r2SCAN0 run on otavite (cadmium(II) carbonate) finished: formation energy from the elements = -1.54 eV atom⁻¹; vs experiment: formation enthalpy -750.6 kJ/mol, or -1.556 eV/atom